With GGA-PBEsol, we obtain for Ba2AlVO6 [Pmm2] (on the lattice of Ba2FeVO6) an average nearest-neighbor distance ⟨dNN⟩ of 2.025 Å and a ⟨d⟩ from the Al site to its 6 NNs of 2.026 Å.
With GGA-PBE, we obtain for caesium hexafluorobismuthate [R-3] ((0001) in-plane biaxial strain of +1%, no out-of-plane cell relaxation) an average nearest-neighbor distance ⟨dNN⟩ of 2.189 Å, a d_min(F–first shell) of 2.041 Å and a distance from fluorine to the furthest atom in its first coordination sphere of 2.041 Å.